[HSE06] ScVO4 (scandium orthovanadate) in Cmcm, orthorhombic (remark: doubtful): hole effective mass mh* harmonically averaged over directions = 2.321 m₀
[PBEsol] RbNa2Sc3Te6 in Cm, monoclinic: hole effective mass mh* harmonically averaged over directions = 0.283 m₀, VRH shear modulus G = 16.78 GPa, Young's modulus E in the Hill approximation = 43.15 GPa, νH = 0.286, longitudinal wave speed cL in a polycrystal = 3.438 km/s
[r2SCAN] MgCd2ZnTe4 in Pmm2, orthorhombic: hole effective mass mh* harmonically averaged over directions = 0.286 m₀
[PBEsol] Cs2Rb2KNa3S4 in Fmm2, orthorhombic: hole effective mass mh* harmonically averaged over directions = 1.607 m₀, VRH shear modulus G = 9.98 GPa, Young's modulus E in the Hill approximation = 25.89 GPa, max. Γ phonon freq. (computed cell) = 210.8 cm^-1, mixing energy relative to CsRbNa2S2 and CsRbK2S2 in the P4mm structure = 12.29 meV atom⁻¹, νH = 0.298